RbNdTe4 in P4/nbm | r2SCAN+rVV10 | ratio of bulk modulus to shear modulus 1.62 | P-wave velocity V_P 3.09 km s⁻¹ | transverse elastic wave velocity v_t 1.80 km s⁻¹ | average sound velocity 1.99 km s⁻¹ | Debye temp. 179 K | minimum phonon thermal conductivity 0.34 W/mK
Na2LiI2Br in Cmc2_1 | r2SCAN+rVV10 shifted to the HSE06 gap | direct absorption edge (α = 1 μm⁻¹) 5.08 eV | calculated optical absorption onset relative to E_g 0.03 eV | direct absorption edge (α = 10 μm⁻¹) 5.91 eV | direct optical absorption coefficient α at λ = 589 nm 0.00 per μm | ideal PCE at 0.5 μm absorber thickness (direct transitions only) 0.0 %
Ca2IrP2 in C2/m | HSE | calculated band gap with SOC 0.00 eV
Li3Ba2HgSb4 in P-4m2 | r2SCAN+rVV10 | antimony 5p occupation number per atom 4.4 | band center ε_5p − E_F of occupied Sb states -2.25 eV